{"formula": "tetragonal Zn4Pd4Ba3", "sg": "I-42m, #121", "case": "substitutional In on the Zn site, site fraction 1/12", "xc": "DFT-r2SCAN", "substitution energy [eV]": -0.31}